DFT results

| Crystal | Case | Theory | Remark | Initial-state In 1s core-level binding energy shift relative to the In average in the defect-free film [eV] | In 1s binding energy shift in the initial-state approximation, relative to the same atom without the defect [eV] |
|---|---|---|---|---|---|
| non-crystalline In–Ga–Zn oxide with [In]:[Ga]:[Zn] = 3:2:1 | In atom (bonded to 6 O; 3.41 Å from the defect) at interstitial H (charge +1; as a hydroxyl; nearest metals Ga at 2.4 Å, In at 2.6 Å, Ga at 2.7 Å, Ga at 3.1 Å and Ga at 3.2 Å) | r2SCAN meta-GGA | not checked against measurements; a learned potential made the glass; includes a lasting rearrangement of the glass; without the cell's charged background, about 0.2 eV higher per unit of positive charge; with the core hole its sign may differ | 0.11 | 0.14 |